Computed values

Compound	Case	Theory	Remark	Hf 4f7/2 binding energy shift relative to the substrate peak [eV]
bare monoclinic-phase HfO2 (001) substrate	surface Hf atom (bonded to 6 O, and to Cl of the adsorbate; 1.1 Å below the adsorbate-free surface's top heavy atom) beside reacted SiMe3Cl (split into C3H9Si (on O) and Cl (on Hf)), surface concentration Γ = 0.95 nm⁻²	PBEsol ΔSCF on r²SCAN+rVV10 geometries	its lab check passed, but had no case like this; the surface is metastable, as it has a lower form; other products may be lower; less sure for a transition metal in a compound	-0.11